Simulation summary

formula	system	method	remark	nuclear quadrupole coupling constant C_Q of ⁶⁷Zn [MHz]	EFG asymmetry parameter η
low-density amorphous structure of InGaZnO4 at 4.75 grams per cubic centimetre	Zn atom (bonded to 4 O; 3.24 Å from the defect) at interstitial H (charge -1; as H on metal; nearest metals In at 1.7 Å, Zn at 3.2 Å, Ga at 3.4 Å, Ga at 3.7 Å and Zn at 3.8 Å)	r²SCAN	such values missed their lab check; a learned potential made the glass; usually not the lowest form at this charge	31.4	0.49